DFT results

According to r²SCAN, an O atom (bonded to 2 In and 1 Ga; 3.39 Å from the defect) at interstitial H (charge -1; as a hydroxyl; nearest metals Ga at 2.3 Å, Ga at 2.6 Å, In at 2.9 Å, Ga at 2.9 Å and Zn at 3.0 Å) in InGaZnO4 quenched into the amorphous state at 270 K ps⁻¹ (remark: not checked against measurements; a learned potential made the glass; metals trap two of the electrons, and in HSE06 such forms are almost never as stable as charge +1; includes a lasting rearrangement of the glass; without the cell's charged background, about 0.2 eV higher per unit of positive charge; with the core hole its sign may differ) has an initial-state O 1s binding-energy shift (relative to its element's mean in the defect-free film) of 0.17 eV and an initial-state O 1s binding-energy shift (relative to the same atom without the defect) of -0.31 eV.